We ran LAK on r2SCAN geometries on an O atom (bonded to 2 Ga and 1 Zn at 1.83 to 1.99 Å) in amorphous In-Ga-Zn-O (In:Ga:Zn = 2:3:1) (defect-free, melt-quenched sample 5) (remark: such values missed their lab check; a learned potential made the glass) and found that its ¹⁷O quadrupole coupling constant (C_Q) is -3.12 MHz.
We ran HSE06 (relaxed in HSE06) + transition-state theory with r2SCAN prefactors on H_i defect in amorphous In-Ga-Zn oxide, cation ratio In:Ga:Zn = 10:1:1 (sample-averaged value) (remark: a learned potential made the glass; the activation energy is too high, to judge by measurements) and found that its log10 of the defect diffusion coefficient in cm²/s at 100 °C, with the Fermi level at the CBM and trapping at charge -1 is -19.3, its log10 of the defect diffusion coefficient in cm²/s at 200 °C, with the Fermi level at the CBM and trapping at charge -1 is -15.5 and its log10 of the defect diffusion coefficient in cm²/s at 300 °C, with the Fermi level at the CBM and trapping at charge -1 is -13.0.
We ran RPBE on r2SCAN geometries on Na diffusion by exchange with a vacancy in IrO2 (space group #136) (replacing iridium, with an iridium-site vacancy as its partner) (remark: not checked against measurements; a structure wasn't relaxed in its final electronic state) and found that its E_b(solute–vacancy), with E_b > 0 for attraction is 0.05 eV.
We ran RPBE at r2SCAN's lattice on a N atom occupying an O lattice site adjacent to a Sc atom occupying a Hf lattice site (N_O–Sc_Hf) in ordered Hf0.5Zr0.5O2 (space group #7) (polar orthorhombic phase, Hf and Zr in alternate (001) planes, charge +3, at a 3-fold site of O, C1 symmetry, local vibrational mode: the 2nd highest of 2, an asymmetric O-N-O stretch) (remark: its lab check passed, but had no case like this) and found that its mode frequency (harmonic) is 890 1/cm.
We ran DD-PBE0 on HSE06 geometries on a S atom occupying a N lattice site adjacent to a vacant N site (S_N–Va_N) in AlN (charge +1, spin 1/2, about C1 symmetry, nucleus: Al with 3 N at 1.87 to 1.89 Å, 3.12 Å from the atom with the most spin) (remark: the isotropic part lacks core polarization) and found that its isotropic hyperfine parameter a for ²⁷Al is 157 MHz and its axial part b of the aluminum-27 hyperfine interaction (A∥ = A_iso + 2b) is 13.4 MHz.
We ran harmonic transition-state theory on RPBE//rev-vdW-DF2 on the reaction of adsorbed MeCp with adsorbed O to give cyclo[C(CH2)CHCHCHCH]* and OH* on Ir(100) (remark: the barrier may be too low, as DFT didn't follow the whole path) and found that its 200 °C forward rate constant per site at unit coverages, log10(k/s⁻¹) is 5.6, its 300 °C forward rate constant per site at unit coverages, log10(k/s⁻¹) is 6.8, its 400 °C forward rate constant per site at unit coverages, log10(k/s⁻¹) is 7.5 and its log10 of the reverse rate coefficient in s⁻¹ per surface site at 300 °C, for unit coverages of the reacting species is 4.3.
We ran HSE on substitutional Ga on the As site near the interface of Al2O3 on cation-terminated In0.5Ga0.5As(001) (In0.5Ga0.5As side of interface 2 between the lower cation-terminated In0.5Ga0.5As(001) surface and Al2O3, depth 0.7 Å, site bonded to 2 Ga and 2 In) (remark: one site in one model; one charge is only metastable; includes a wider rearrangement of the stack; not converged with the cell's size; its depth differs with its charge; this method missed its lab check; includes rebonding) and found that its mass-weighted structural difference between the equilibrium geometries in charge states 0 and -2 is 34.0 amu^½ Å.
We ran r2SCAN+rVV10 on the reaction O-SiHCl2* + NH3 → O-SiCl2(NH2)* + H2 (co-reactant's ligand exchange; following O-H* + SiHCl3 → O-SiHCl2* + HCl; the grafted Si is bonded to one O of the surface) on (101) face of α-cristobalite (SiO2) bearing 4.9 single silanols (≡Si–OH) per square nanometre (cell area 1.63 nm²) and found that its ε_HOMO of the starting slab relative to the vacuum level is -8.08 eV, its E_LUMO of the slab vs. vacuum (before the step) is -1.37 eV and its outward dipole change Δμ per cell (TS − initial surface) is 0.14 e Å.
We ran r²SCAN on the C-H pair (interstitial C and interstitial H) in Rh (space group #225) (108-site cell, pair separation 2.77 Å, 2 common host neighbours, C with 6 and H with 6 Rh neighbours) and found that its change in relaxation volume upon pair formation is -0.1 Å³, its maximum host-atom displacement is 0.11 Å, its partial charge on carbon from Bader analysis is -0.55 e, its minimum C-Rh distance is 1.99 Å, its partial charge on hydrogen from Bader analysis is -0.08 e and its minimum H-Rh distance is 1.92 Å.
We ran rev-vdW-DF2 on CH2OH on I/Mo(321) at an I precoverage of 6.3 atoms/nm² (supercell area of 1.11 nm²) and found that its adsorbate net charge from Bader charge analysis is -0.43 e, its Δφ on adsorption is -0.08 eV and its highest adsorbate normal-mode frequency (harmonic approximation) is 3494 1/cm.
We ran optB88-vdW//rev-vdW-DF2 on CNH* → NH* + C* over the Si-terminated HfSi(210) surface, axes b < c < a (remark: not checked against measurements; the surface itself rearranges) and found that its energy change of the surface reaction, each species adsorbed on its own is -0.72 eV.
When a surface O atom (bonded to H and Si, and to Zr of the adsorbate; donating an H bond to O; 0.1 Å above the adsorbate-free surface's top heavy atom) beside intact adsorbed Zr(NMe2)4 on 4H-SiC(0001) surface with one OH bonded to each topmost Si atom (adsorbate coverage of 1.02 per nm²) is calculated with r2SCAN on r2SCAN+rVV10 geometries (remark: an idealized termination; at best metastable, as a reacted form is lower), the ground-state partial charge on O from Bader analysis is -1.51 e and the final-state Bader charge of O, including the core-hole charge is -0.92 e.
When an O atom (neighbours Ga at 1.92 Å (which has 6 O), Ga at 2.04 Å (5 O), In at 2.12 Å (6 O), In at 2.28 Å (6 O)) in amorphous In-Ga-Zn oxide (In:Ga:Zn = 1:4:1) (defect-free, quenched sample 8) is calculated with r²SCAN (remark: not checked against measurements; a learned potential made the glass), the O 1s XPS binding energy shift (initial-state approximation) referenced to the mean of all O sites in the defect-free film is -0.15 eV.
We ran r2SCAN+rVV10//rev-vdW-DF2 on the dissociation of adsorbed SiCl2I into adsorbed SiClI and Cl on the Si/Ti-terminated Ti5Si3(0001) surface (remark: the same calculation in rev-vdW-DF2 missed its lab check; run without spin, with rev-vdW-DF2's change with spin added; the program warned about an electronic state; the barrier may be too low, as DFT didn't follow the whole path) and found that its reaction barrier measured from the adsorbed reactant is 0.74 eV.
We ran r2SCAN ΔSCF on r2SCAN+rVV10 geometries on a surface Zr atom (bonded to 6 O; 1.3 Å below the adsorbate-free surface's top heavy atom) beside the adsorbed product of the step O-H* + GaMe3 → O-GaMe2* + CH4 on hydroxylated monoclinic ZrO2(-111), with 4.5 bridging OH per nm² (coverage 0.75 per nm²) (remark: its lab check passed, but had no case like this; its calibration, in a metal, may not carry over; the product may have lower forms; less sure for a transition metal in a compound) and found that its Zr 3d5/2 BE (vs. E_vac of the adsorbate-free surface, one-point calibration to experiment) is 186.48 eV.
We ran harmonic transition-state theory on optB88-vdW//rev-vdW-DF2 on the reaction Hf(NH3)(Cp)* → Hf(NH2)(Cp)* + H* on Hf/N-terminated HfN(100) (remark: the same calculation in rev-vdW-DF2 missed its lab check on barriers; the barrier may be too low, as DFT didn't follow the whole path) and found that its 200 °C forward rate constant, log10(k/s⁻¹) is 10.5, its 300 °C forward rate constant, log10(k/s⁻¹) is 10.7, its 400 °C forward rate constant, log10(k/s⁻¹) is 10.9 and its log10 of the reverse rate coefficient in s⁻¹ per surface site at 300 °C, for unit coverages of the reacting species is -7.7.